Computed values

α-quartz SiO2(0001) with 9.7 F per nm², C atom (bonded to 3 H and O) of intact adsorbed MeOH, areal coverage of 0.70 per square nanometer / HSE06 ΔSCF on r²SCAN+rVV10 geometries (remark: not checked against measurements) / C 1s XPS chemical shift from C bound to 3 H and one O in gaseous methanol: 0.64 eV
monoclinic HfO2, C-on-O substitution paired with a Sn-on-Hf substitution, charge +2, on the O site with 3 Hf at 2.04 to 2.14 Å, atom: C with 3 O at 1.40 to 1.45 Å, 1 Sn at 2.09 Å and 1 Hf at 2.72 Å, part of the defect / HSE06 ΔSCF on r²SCAN geometries (remark: such values missed their lab check) / C 1s core-level shift with respect to the carbon interstitial in the +4 charge state: -3.73 eV
hydroxylated α-Al2O3(0001) termination with 15.3 μ-OH/nm², C atom (in C6H16HfN2; bonded to 3 H and N; one of 2 alike) of the adsorbed product of the step O-H* + O-Hf(NEtMe)3* → (O)2Hf(NEtMe)2* + HNEtMe (earlier: Hf(NEtMe)4 binds at O-H and loses NEtMe as HNEtMe), areal coverage of 0.73 per square nanometer / r²SCAN ΔSCF on r²SCAN+rVV10 geometries (remark: not checked against measurements; the product may have lower forms) / C 1s CLS referenced to C bonded to 3 H and N in free Hf(NMeEt)4, average of 4 like atoms: -1.14 eV / initial-state term of the C 1s BE shift, ref. C bonded to 3 H and N in gaseous Hf(NEtMe)4 (average of 4 such atoms): -0.49 eV / final-state (screening) contribution to the C 1s core-level shift relative to C bonded to 3 H and N in gaseous Hf(NEtMe)4, a mean over 4 such atoms: -0.65 eV
β-Ga2O3, C-on-O substitution paired with a Sn-on-Ga substitution, charge +1, on the O site with 3 Ga at 1.84 to 1.94 Å and the Ga site with 6 O at 1.94 to 2.07 Å, atom: C with 1 O at 1.58 Å, 2 Ga at 1.94 Å and 1 Sn at 2.09 Å, part of the defect / HSE06 ΔSCF on r²SCAN geometries (remark: such values missed their lab check) / C 1s core-level shift with respect to the carbon interstitial in the +4 charge state: -8.06 eV
gaseous pentacarbonyliron (Fe(CO)5), C atom (bonded to O and Fe; the lower in binding energy of 2 such; one of 3 alike), single molecule in vacuum / all-electron r²SCAN ΔSCF on r²SCAN+rVV10 geometries / C 1s BE shift from C with 4 bonded H neighbors in CH4 vapor: 2.88 eV
SiO2 on 4H-SiC(11-20), C atom (bonded to 1 H at 1.09 Å and 3 Si at 1.79 to 1.84 Å; bonded to the added H; 1.0 Å into the 4H-SiC from the interface) at N on C's site with added H (charge 0; 2.1 Å into the 4H-SiC from the interface) in a stack / HSE06 ΔSCF (remark: atoms' shifts narrowly missed their lab check; one small model of the interface) / shift in the carbon 1s core-electron binding energy from its mean inside the pristine 4H-SiC: -0.31 eV
p(2×2) asymmetric-dimer phase of clean Si0.5Ge0.5(100), C atom (bonded to H and 2 C; one of 3 alike) of intact adsorbed pyridine, areal coverage of 0.82 per square nanometer / HSE06 ΔSCF on r²SCAN+rVV10 geometries (remark: not checked against measurements; one random arrangement of the alloy; less sure, as electrons probably drifted into a level that the hole pulls down) / ΔE_B(C 1s) vs. C bonded to H and 2 C in pyridine gas, averaged over 3 such atoms: -0.27 eV
Mo(110) (clean surface), C atom (bonded to O and 3 C; C-O 1.42 Å, C-C 1.53 Å) of intact adsorbed Hf(OtBu)4, areal coverage of 0.65 per square nanometer / r²SCAN ΔSCF on r²SCAN+rVV10 geometries (remark: not checked against measurements; the hole is probably overscreened in this small cell; a charge-transfer final state, so the main line may lie higher) / core-level C 1s binding-energy shift (relative to C bonded to O and 3 C in gaseous Hf(OtBu)4, after adding the adsorbate-free surface's work function): -0.21 eV / final-state (screening) part of the C 1s shift (relative to C bonded to O and 3 C in gaseous Hf(OtBu)4, after adding the adsorbate-free surface's work function): -1.54 eV
4H-SiC slab with a bare (11-20) face, C atom (in CH3; bonded to 3 H, and to Si of the surface) of reacted GaMe3 (split into C2H6Ga (on C) and CH3 (on Si)), areal coverage of 0.93 per square nanometer / HSE06 ΔSCF on r²SCAN+rVV10 geometries (remark: not checked against measurements; other products may be lower) / E_B(C 1s) − E_B(C 1s, C bonded to 3 H and Ga in gas-phase GaMe3): -0.89 eV
bare wurtzite ZnO(10-10), C atom (in C9H17N2Zr; bonded to 3 H and N; one of 4 alike) of the adsorbed product of the step ZrCp(NMe2)3 → Zr(C5H5)(NMe2)2* + NMe2*, coverage 0.75 per nm² / HSE06 ΔSCF on r²SCAN+rVV10 geometries (remark: not checked against measurements; the product may have lower forms) / ΔE_B(C 1s) vs. gas-phase CpZr[N(CH3)2]3 (C bonded to 3 H and N): -0.06 eV
Co(0001) (clean surface), C atom (in C2H5N; bonded to 3 H and N) of the adsorbed product of the step NMe2* → MeN=CH2* + H* (earlier: NMe2 is adsorbed alone), areal coverage of 1.19 per square nanometer / RPBE ΔSCF on r²SCAN+rVV10 geometries (remark: not checked against measurements; the product may have lower forms) / core-level C 1s binding-energy shift (relative to C bonded to 3 H and N in gaseous HNMe2, after adding the adsorbate-free surface's work function): -1.14 eV
Ir(111) (clean surface), C atom (in C2H6N; bonded to 3 H and N; one of 2 alike) of the adsorbed product of the step Ta(NMe2)5 → Ta(NMe2)4* + NMe2*, areal coverage of 0.98 per square nanometer / RPBE ΔSCF on r²SCAN+rVV10 geometries (remark: not checked against measurements; the product may have lower forms) / C 1s binding energy plus the adsorbate-free surface's work function, minus the 1s binding energy of C bonded to 3 H and N in gas-phase Ta(NMe2)5: -0.32 eV